Calculated properties

Q: What does r²SCAN shifted to the HSE06 gap give for TaAgO₃ (R3c, no. 161)?
A: The onset of direct absorption at 1 per μm is 3.55 eV, the computed onset above band gap is 0.11 eV, the onset of direct absorption at 10 per μm is 4.03 eV, the direct absorption at 589 nm is 0.00 per μm and the efficiency of an ideal solar cell 0.5 μm thick by direct absorption is 1.0 %.

Q: What does r²SCAN shifted to the HSE06 gap give for GdSeO₃F (P1̄, no. 2)?
A: The onset of direct absorption at 1 per μm is 5.85 eV, the computed onset above band gap is 0.12 eV, the onset of direct absorption at 10 per μm is 6.35 eV, the direct absorption at 589 nm is 0.00 per μm and the efficiency of an ideal solar cell 0.5 μm thick by direct absorption is 0.0 %.

Q: What does r²SCAN shifted to the HSE06 gap give for InPbNaF₆ (P4₂nm, no. 102)?
A: The onset of direct absorption at 1 per μm is 6.05 eV, the computed onset above band gap is 0.03 eV, the onset of direct absorption at 10 per μm is 6.07 eV, the direct absorption at 589 nm is 0.00 per μm and the efficiency of an ideal solar cell 0.5 μm thick by direct absorption is 0.0 %.

Task: estimate the r²SCAN shifted to the HSE06 gap result for NbLaSrBaO₆ (P222, no. 16).
Answer: onset of direct absorption at 1 per μm 4.90 eV, computed onset above band gap 0.25 eV, onset of direct absorption at 10 per μm 5.35 eV, direct absorption at 589 nm 0.00 per μm and efficiency of an ideal solar cell 0.5 μm thick by direct absorption 0.0 %

Q: What does r²SCAN shifted to the HSE06 gap give for ZnAgLaF₆ (P4₂nm, no. 102)?
A: The onset of direct absorption at 1 per μm is 5.71 eV, the computed onset above band gap is 1.06 eV, the onset of direct absorption at 10 per μm is 7.56 eV, the direct absorption at 589 nm is 0.00 per μm and the efficiency of an ideal solar cell 0.5 μm thick by direct absorption is 0.0 %.

Q: What does r²SCAN+rVV10 shifted to the HSE06 gap give for Na2Sn3Br8 (C2/m)?
A: The onset of direct absorption at 1 per μm is 3.23 eV, the computed onset above band gap is 0.11 eV, the onset of direct absorption at 10 per μm is 3.61 eV, the direct absorption at 589 nm is 0.00 per μm and the efficiency of an ideal solar cell 0.5 μm thick by direct absorption is 2.6 %.

Q: What does r²SCAN+U shifted to the HSE06 gap give for MnCmGe₂O₇ (Cmme, no. 67)?
A: The onset of direct absorption at 1 per μm is 3.44 eV, the computed onset above band gap is 0.15 eV, the onset of direct absorption at 10 per μm is 3.74 eV, the direct absorption at 589 nm is 0.00 per μm and the efficiency of an ideal solar cell 0.5 μm thick by direct absorption is 1.4 %.

Task: estimate the r²SCAN+rVV10 shifted to the HSE06 gap result for C₁₂H₁₇N₃O₂ (P1̄, no. 2).
Answer: onset of direct absorption at 1 per μm 3.72 eV, computed onset above band gap 0.03 eV, onset of direct absorption at 10 per μm 3.77 eV, direct absorption at 589 nm 0.00 per μm and efficiency of an ideal solar cell 0.5 μm thick by direct absorption 0.5 %